Simulation summary

Within r²SCAN, NaCl-type RhH is found to have a net magnetic moment of 0.40 μB/atom.
Within r²SCAN, Sc6RuPtGa in Immm is found to have a net magnetic moment of 0.05 μB/atom.
Within GGA-PBE, Sm2CrN3 in Immm (remark: 4f moments left out) is found to have a net magnetic moment of 0.00 μB/atom.
Within r²SCAN, Mn(NH2)2 in Ibam is found to have a net magnetic moment of 0.00 μB/atom.